Q: What does r²SCAN+SOC give for Ba$_{2}$TiSnO$_{6}$ (#225)?
A: The ΔE$_{mix}$ vs. P4mm BaTiO$_{3}$ and P4mm BaSnO$_{3}$ is -3.868 meV atom⁻¹.